amorphous SiO2 with 4.1 OH per nm², band of the antisymmetric Si-Cl stretch of Cl bonded to Si (one mode per cell) at the reacting site after the step O-H* + Si(nPr)Cl3 → O-Si(nPr)Cl2* + HCl, 1.5 nm² cell by rev-vdW-DF2 (remark: one small patch, and a learned potential made the glass; the product may have lower forms) -> average length of the stretching bonds 2.071 angstrom
(2×2)-O/Ru(0001), 0.25 ML in hcp hollow sites, band of the antisymmetric N-C stretch of CH3 bonded to N (mixed with the rock of CH3 bonded to N; the lower in wavenumber of 2 such; one mode per cell) at the reacting site after the step Hf(NMe2)4 → Hf(NMe2)3* + NMe2*, 1.0 nm² supercell by rev-vdW-DF2 (remark: the product may have lower forms) -> average length of the stretching bonds 1.479 angstrom
a-InGaZnO4 surface at a coverage of 6.9 OH/nm², band of the W-O stretch of O bonded to Ga and W (mixed with the Ga-O stretch of O bonded to Ga and W; one mode per cell) at the reacting site after the step O-H* + WF6 → O-WF5* + HF, 1.2 nm² supercell by r2SCAN+rVV10 (remark: one small patch, and a learned potential made the glass; the product may have lower forms) -> average length of the stretching bonds 1.797 angstrom, bond-parallel Cartesian force constant k∥ between the two bonded atoms 29.9 eV/Å², band composition (share of the assigned motion) 70 %
HfO2(-111) (monoclinic, hydroxylated, terminal OH 2.3/nm², bridging OH 2.3/nm²), band of the O-H stretch of weakly hydrogen-bonded OH bonded to Al and Hf (one mode per cell) at the reacting site after the step O-H* + AlEt3 → O-AlEt2* + C2H6, 1.3 nm² supercell by DFT-PBEsol (remark: the product may have lower forms) -> average length of the stretching bonds 0.979 angstrom
a-Si3N4 with NH2 and NH surface densities of 4.3 and 4.3 nm⁻², band of the C-H stretch of CH3 bonded to N (the 2nd highest in wavenumber of 3 such; one mode per cell) at the reacting site after the step N-H* + Hf(NMe2)4 → N-Hf(NMe2)3* + HNMe2, 1.2 nm² supercell by r2SCAN+rVV10 (remark: one small patch, and a learned potential made the glass; the product may have lower forms) -> average length of the stretching bonds 1.098 angstrom, bond-parallel Cartesian force constant k∥ between the two bonded atoms 28.1 eV/Å²
TiN(111) surface with a complete O layer in place of the next N layer and H on a third of the O atoms, band of the symmetric Ti-O stretch of O bonded to three Ti (mixed with the symmetric Ti-O stretch of OH bonded to three Ti; the higher in wavenumber of 2 such; one mode per cell), 0.9 nm² supercell by r2SCAN+rVV10 (remark: an idealized termination) -> average length of the stretching bonds 1.970 angstrom, bond-parallel Cartesian force constant k∥ between the two bonded atoms 4.7 eV/Å²
Si(110) with adsorbed H covering the rest of the surface, band of the Si-Si stretch of SiH3 bonded to Si (mixed with the Ge-Si stretch of SiH2 bonded to Ge and Si; one mode per cell) at the reacting site after the step Si2H6(g) → Si2H5* + H* (at two bonded surface atoms (bare Si and bare Ge)), 1.3 nm² supercell by DFT-PBEsol (remark: the product may have lower forms) -> average length of the stretching bonds 2.340 angstrom
bare (110)-oriented Mo, band of the antisymmetric C-H stretch of CH3 bonded to C (one mode per cell) at the reacting site before the step Et* + H* → C2H6 (earlier: C2H6 dissociates at a bond to H), 1.1 nm² supercell by rev-vdW-DF2 -> average length of the stretching bonds 1.100 angstrom
bare (110)-oriented W, band of the symmetric W-N stretch of N bonded to two C and two W (mixed with the motion of the slab's own bonds; one mode per cell) at the reacting site after the step SiMe3(NMe2) → SiMe3* + NMe2*, 1.1 nm² supercell by rev-vdW-DF2 (remark: the product may have lower forms) -> average length of the stretching bonds 2.221 angstrom
Si0.5Ge0.5(100) with each dimer bearing OH at its Si end and H at its Ge end, on alternating sides from dimer to dimer along the row, band of the symmetric C-H stretch of CH3 bonded to N (6 modes per cell) at the reacting site after the step O-H* + Hf(NMe2)4 → O-Hf(NMe2)3* + HNMe2, 1.2 nm² supercell by rev-vdW-DF2 (remark: one random arrangement of the alloy; the product may have lower forms) -> average length of the stretching bonds 1.111 angstrom
bare (111)-oriented Ir, band of the symmetric Ir-Al stretch of Al bonded to two C and three Ir (one mode per cell) at the reacting site before the step Cl* + AlMe2* → AlMe2Cl (earlier: AlMe2Cl monomer dissociates at its bond to Cl), 1.0 nm² supercell by rev-vdW-DF2 -> average length of the stretching bonds 2.486 angstrom
AlN(10-10) fully covered with Al–NH2 and N–H groups (one adsorbate per top-layer Al or N), band of the Al-N stretch of NH2 bonded to Al (the higher in wavenumber of 2 such; one mode per cell) at the reacting site before the step N-H* + MoO2Cl2 → N-MoO2Cl* + HCl, 0.9 nm² supercell by r2SCAN+rVV10 -> average length of the stretching bonds 1.829 angstrom, bond-parallel Cartesian force constant k∥ between the two bonded atoms 15.4 eV/Å²